gaseous Ru(EtCp)(dmpd) (dmpd: 2,4-dimethylpentadienyl) was studied in ωB97X-D3(BJ), where its μ equals 1.03 D.
gaseous Rh(OAc)3 was studied in PBE0-D3(BJ), where its μ equals 0.14 D, its E_HOMO equals -7.24 eV, its calculated frontier orbital energy gap equals 5.60 eV, its ZPE equals 412.3 kJ mol⁻¹, its standard entropy S° at 298 K equals 512 J/(mol K) and its harmonic frequency of the strongest IR band equals 1540 cm⁻¹.
gaseous Co(NMe2)2 (name: bis(dimethylamido)cobalt) was studied in ωB97M-V without VV10//ωB97X-D3(BJ), where its dipole moment μ equals 0.00 D.
Within PBE0-D3(BJ), gaseous SeMe(CF3) is found to have a μ of 2.25 D, an E_HOMO of -7.07 eV, a calculated frontier orbital energy gap of 6.42 eV, a ZPE of 136.0 kJ mol⁻¹, a standard entropy S° at 298 K of 353 J/(mol K) and a harmonic frequency of the strongest IR band of 1124 cm⁻¹.
Within ωB97X-D3(BJ), gaseous VCl4 is found to have a μ of 0.00 D.
Within ωB97M-V without VV10//ωB97X-D3(BJ), gaseous TiCl3(OAc) (name: (acetato)trichlorotitanium) is found to have a dipole moment μ of 4.20 D.
Within ωB97M-V without VV10//ωB97X-D3(BJ), gaseous TaH2Cl (name: chlorodihydridotantalum) is found to have a dipole moment μ of 0.25 D.
gaseous HfF(NMe2)3 was studied in PBE0-D3(BJ), where its μ equals 1.97 D, its E_HOMO equals -6.16 eV, its calculated frontier orbital energy gap equals 5.82 eV, its ZPE equals 645.1 kJ mol⁻¹, its standard entropy S° at 298 K equals 557 J/(mol K) and its harmonic frequency of the strongest IR band equals 2972 cm⁻¹.
gaseous Al(cyclo[NSiH2NHSiH2])(CH3CH(CH3)O)(CH3) was studied in ωB97X-D3(BJ), where its μ equals 1.17 D.
gaseous Hf(OB(OSiH3)2)(CH3)Cp2 was studied in ωB97X-D3(BJ), where its μ equals 3.62 D.
Within rev-vdW-DF2, gaseous Ru(C5H4Me)2 (from the crystal with space group P21/c, 4 formula units per primitive cell, hypothetical packing copied from the Fe analogue) is found to have a μ of 0.55 D, a lowest harmonic vibrational frequency of 31 cm⁻¹ and a ⟨Ru–C⟩ of 2.184 Å.
gaseous AuMe3(NMe3) was studied in PBE0-D3(BJ), where its μ equals 4.18 D, its E_HOMO equals -6.06 eV, its calculated frontier orbital energy gap equals 5.66 eV, its ZPE equals 613.2 kJ mol⁻¹, its standard entropy S° at 298 K equals 483 J/(mol K) and its harmonic frequency of the strongest IR band equals 3023 cm⁻¹.
gaseous SiF3(OPh) was studied in PBE0-D3(BJ), where its μ equals 2.08 D, its E_HOMO equals -7.23 eV, its calculated frontier orbital energy gap equals 6.56 eV, its ZPE equals 276.9 kJ mol⁻¹, its standard entropy S° at 298 K equals 414 J/(mol K) and its harmonic frequency of the strongest IR band equals 1308 cm⁻¹.
Within ωB97M-V without VV10//ωB97X-D3(BJ), gaseous Al(NMe2)2 (name: bis(dimethylamido)aluminium) is found to have a dipole moment μ of 0.35 D.
gaseous Mo(C6H6)2 was studied in PBE0-D3(BJ), where its molecular dipole moment equals 0.00 D, its E_HOMO equals -4.10 eV, its calculated HOMO-LUMO gap (E_LUMO − E_HOMO) equals 3.51 eV, its zero-point energy equals 535.8 kJ mol⁻¹ and its standard entropy S° at 298 K equals 395 J/(mol K).
gaseous Cu(dmap)2 (dmap: 1-dimethylamino-2-propoxide) was studied in PBE0-D3(BJ), where its molecular dipole moment equals 0.17 D, its E_HOMO equals -5.54 eV, its calculated HOMO-LUMO gap (E_LUMO − E_HOMO) equals 4.61 eV, its zero-point energy equals 907.8 kJ mol⁻¹ and its standard entropy S° at 298 K equals 567 J/(mol K).